Calculated properties

WC run on Zn2SeTe in Pmmm (remark: doubtful) finished: density of states within about 0.4 eV of the Fermi level = 0.345 states/eV per atom
DFT (LDA) run on Bi5SbAs6 in Cm finished: density of states within about 0.4 eV of the Fermi level = 0.174 states/eV per atom